First-principles data

Crystal  Space group  Method  Conduction-band effective mass [m₀]
Ag1 Se2 Y1  P4̄2₁m  SCAN+rVV10  0.36
BaMgTe2  Cmcm  GGA-PBEsol  0.38